First-principles data

1. K4(O2)6Cl (space group Im-3): r2SCAN meta-GGA average Bader charge of K 0.89 e, average Bader charge of Cl -0.85 e, average Bader charge of O -0.23 e
2. Zr3RhPtAuZn3 (space group P-6): r2SCAN meta-GGA unscreened Drude plasma energy 3.23 eV, minimum Drude plasma frequency over polarization directions 2.48 eV, energy of the lowest-lying plasmon 13.56 eV, absorptance averaged over the solar spectrum in the opaque limit 42 %, daylight transmission at 10 nm thickness 17 %, width of the photon-energy range with hyperbolic dispersion 0.00 eV
3. orthorhombic RhCoMg2Sb2 (space group #72): r2SCAN meta-GGA volume 18.9 Å³/atom
4. monoclinic C16H10ClN3O2Zn (space group #11): r²SCAN+rVV10 average atomic basin volume of zinc from Bader analysis 11.5 Å3, average atomic basin volume of carbon from Bader analysis 9.5 Å3, average atomic basin volume of oxygen from Bader analysis 15.7 Å3, average atomic basin volume of nitrogen from Bader analysis 13.9 Å3, average atomic basin volume of hydrogen from Bader analysis 5.7 Å3, average atomic basin volume of chlorine from Bader analysis 32.8 Å3
5. Na3Ba3SbAs2 (space group P-62m): r²SCAN + spin-orbit coupling energy separation of the spin-split valence bands 0.00 meV, conduction-band spin splitting Δ_c 0.00 meV
6. HfTaNb14 (space group Cmmm): r2SCAN meta-GGA Nb–Nb nearest-neighbor distance 2.78 Å, minimum Hf–Nb interatomic distance 2.89 Å, minimum Ta–Nb interatomic distance 2.89 Å
7. orthorhombic MgLaON (space group #29): r2SCAN meta-GGA CBM effective mass 1.10 m0
8. rhombohedral NbCs6F12 (space group #148): r2SCAN meta-GGA ΔE_f -2.92 eV per atom